According to BEEF-vdW, a neutral Zn vacancy in FeZn2Al6 (P-62m) (27-atom cell, from the pure elements) has an E_f of 1.05 eV.
At the DFT-PBEsol level, cubic Pt4Lu3YLi4Ge4 (P-43m) shows an E_f of -0.86 eV atom⁻¹.
According to DFT (LDA), the (110) face of tetragonal AlZnTi2 (P4/mmm) (3.9 Å thick layer) has a near-Fermi-level density of states (DOS, window half-width ≈ 0.2 eV) of 1.810 states/eV per atom.
According to HISS, the (10-11) face of trigonal CoAs2O6 (P-31m) (12.1 Å thick layer) (remark: not the ground state) has a calculated band-gap energy of 5.09 eV.
At the DFT-PBEsol level, monoclinic Co3CrSc2 (C2/m) shows a volume of 13.3 A^3/atom.
At the DFT-r2SCAN level, the point defect v_Hf (q = 0) (10-fold site) in monoclinic FeHf2Si2 (C2/m) (30-atom supercell) shows an average outward displacement of the defect's nearest neighbors of -0.033 Å and a maximum change in position of a host atom of 0.135 Å.
At the vdW-DF-cx level, the (010) surface of Cu2SiS2Se (Imm2) (22.0 Å film) shows an ionization potential (IP) of 4.59 eV.
According to PBEsol+D3(BJ), the (11-20) face of trigonal CuLaS2 (P3m1) (12.1 Å thick layer) has an ionization potential (IP) of 4.07 eV.
At the PET-OMat-S (machine-learned potential) level, the point defect In_Al (q = 0) (next to 6 In and 3 La) in trigonal AlInLa (P31m) (27-atom cell, chemical potentials of the pure elements) shows an E_f of 0.13 eV.
According to DFT-HSE06, the (010) face of monoclinic CuAg5 (Cm) (8.5 Å thick layer) has a near-Fermi-level density of states (DOS, window half-width ≈ 0.2 eV) of 0.234 states/eV per atom.
According to WC, the (100) face of tetragonal AlMo (P4/nmm) (8.0 Å thick layer) has an electron work function of 4.13 eV.
According to PET-OMAD-S (machine-learned potential), tetragonal ZnAg2Sc (P4mm) (remark: without LO-TO splitting) has a highest phonon wavenumber at q = 0 (without LO–TO splitting) of 205 cm-1.
At the vdW-DF2 level, the (010) face of monoclinic RuLaSi2 (P21/m) (10.2 Å thick layer) (remark: doubtful: it includes the strain energy of another functional's geometry) shows a γ_surf of 1.01 J/m2.
At the DFT-r2SCAN level, the (10-11) face of rhombohedral Pt4Fe (R-3m) (9.4 Å thick layer) shows a γ_surf of 2.03 J/m2.
According to DFT-HSE06, Ge substituting for Pd (4-fold site) in Pd2Si (P31m) (1 in 18) has a substitution energy of 3.30 eV.
At the vdW-DF2 level, a slab model of the (110) surface of Hf3SiN (roughly 10 angstroms thick, using the ordered phase's crystallographic axes) shows an electron work function of 4.08 eV.